β-HfB2O5, temperature: 300 by DFT (r2SCAN) -> lattice thermal conductivity in its best direction at 300 K by the Boltzmann equation in r2SCAN 15.85 W/(m K), mean lattice thermal conductivity with one isotope of each element at 300 K by the Boltzmann equation in r2SCAN 13.30 W/(m K), share of the heat-carrying phonons' scattering that is by four-phonon collisions at 300 K by the Boltzmann equation in r2SCAN 2.1 %, free path beyond which half of the heat is carried at 300 K by the Boltzmann equation in r2SCAN 133.8 nm, lattice thermal conductivity along a at 300 K by the Boltzmann equation in r2SCAN 14.09 W/(m K), lattice thermal conductivity along b at 300 K by the Boltzmann equation in r2SCAN 11.83 W/(m K)